First-principles data

compound & case & method & remark & solute binding energy relative to a substitutional site in bulk RuAl, negative if bound [eV] \\
\hline
Mn in place of Al at the Σ = 9 (221) symmetric tilt grain boundary (tilt axis [1-10]) in CsCl-type RuAl & replacing Al at the most compressed boundary site, coverage of one solute atom per 0.80 nm² & r2SCAN & not checked against measurements & 0.08 \\